Simulation summary

With DFT (r2SCAN), we obtain for NaNdS2(0001) surface (R-3m) (terminated by a half-occupied layer of Na, with S beneath, from the bulk band edges) (remark: 4f levels left out) an EA of 1.30 eV.
Calculations on a Li_Mg center in Li2Mg2(SO4)3 (Pbcn) with r2SCAN with HSE06 band edges (remark: further charges may be stable) yield a number of unpaired electrons per defect of charge 0 of 1 and a number of unpaired electrons per defect of charge -1 of 0.00.
Calculations on a V_C^{0} center in CaCN2 (calcium cyanamide) (R-3m) (C-rich limit) with DFT (r2SCAN) yield an E_f (unrelaxed) of 9.08 eV and a ΔM_tot of 2 Bohr magnetons.
Calculations on monoclinic barium iridate(100) surface (C2/m) (Ba-terminated, with O beneath) with DFT (r2SCAN) yield an isotropic part of the surface stress tensor (positive for tension) of 0.1 N/m.
Calculations on a Dy_i center in rhombohedral dysprosium oxyfluoride with r2SCAN with HSE06 band edges (remark: 4f levels left out) yield a (2+/3+) defect level above the top of the valence band of 4.18 eV, a (2+/3+) defect level below the bottom of the conduction band of 2.48 eV, a (+/2+) defect level above the top of the valence band of 4.55 eV, a (+/2+) defect level below the bottom of the conduction band of 2.11 eV, a (0/+) defect level above the top of the valence band of 5.47 eV and a (0/+) defect level below the bottom of the conduction band of 1.19 eV.
With r2SCAN with HSE06 band edges, we obtain for a V_F center in K2AlF5·H2O (Cmcm) (site multiplicity 8, Wyckoff letter e, coordinates 0.2 0 0) a (0/+) defect level above the top of the valence band of 6.36 eV, a (0/+) defect level below the bottom of the conduction band of 1.99 eV, a (-/0) defect level above the top of the valence band of 7.46 eV and a (-/0) defect level below the bottom of the conduction band of 0.89 eV.
With r2SCAN with HSE06 band edges, we obtain for a S_N center in LiN3 (lithium azide) (C2/m) (4i site at (0.38, 0, 0.26), in equilibrium with the host's decomposition products) (remark: further charges may be stable) an E_f(q = +1, E_F = E_VBM) of 2.25 eV, an E_f(q = 0, E_F = E_VBM) of 4.34 eV and an E_f(q = -1, E_F = E_VBM) of 7.04 eV.
With hybrid DFT (HSE06), we obtain for Gd5Y11O24(001) surface (P1) (GdO3-terminated, with Gd2YO3 beneath, from the bulk band edges) an EA of 0.12 eV.
Calculations on a N_F center in Y(CN2)F (P2_1/m) with r2SCAN with HSE06 band edges yield a (+/2+) defect level above the top of the valence band of 0.12 eV, a (+/2+) defect level below the bottom of the conduction band of 4.44 eV, a (0/+) defect level above the top of the valence band of 1.39 eV, a (0/+) defect level below the bottom of the conduction band of 3.17 eV, a (-/0) defect level above the top of the valence band of 2.42 eV and a (-/0) defect level below the bottom of the conduction band of 2.14 eV.
With r2SCAN+rVV10, we obtain for Ba3Se4I2(001) surface (C2/c) (terminated by a half-occupied layer of Se, with I beneath) an E_surf of 0.48 J m⁻².
With hybrid DFT (HSE06), we obtain for the (111) surface of Cu2ZnSiSe2S2 (Fmm2) (ending in half a plane of Zn over Se, from the bulk band edges) an ionisation energy of 5.22 eV.
Calculations on a Sr_Ag center in AgIn3P2Se2 (P-4m2) with hybrid DFT (HSE06) yield a (0/+) defect level above the top of the valence band of 0.93 eV and a (0/+) defect level below the bottom of the conduction band of 0.01 eV.
With r2SCAN with HSE06 band edges, we obtain for a V_N center in MgSnN2 (magnesium tin nitride) (I-42d) a number of unpaired electrons per defect of charge +2 of 1 and a number of unpaired electrons per defect of charge +1 of 0.00.
Calculations on the N_O-Si_Ge associate in α-quartz germanium dioxide with hybrid DFT (HSE06) (remark: shallow levels aren't counted) yield a minimum stable charge of -1 e.
In experiments on HgTe (F-43m), the electron affinity is 5.5 eV. Calculations on cinnabar-type mercury telluride(11-20) surface (Te-terminated, with 2 Hg (out of 3 Hg) and Te beneath, from the bulk band edges) with r2SCAN+rVV10 yield an EA of 4.47 eV.
With DFT (r2SCAN), we obtain for Ca2Rh5B4(111) surface (Fmmm) (Ca-terminated, with B beneath) an electron work function of 3.05 eV.